r²SCAN predicts that Si on Ga's site next to Si on Ga's site in zinc-blende GaP (F-43m) (charge +1, C2v symmetry) has an average distance between the other of the two defect Si atoms and its 4 neighbouring P atoms in a supercell of 64 lattice sites sampled at a single k-point of 2.289 angstrom, an average distance between one of the two defect Si atoms and 4 neighboring P atoms (64-site supercell, single k-point) of 2.289 angstrom and a net integrated spin magnetization of 1 μB.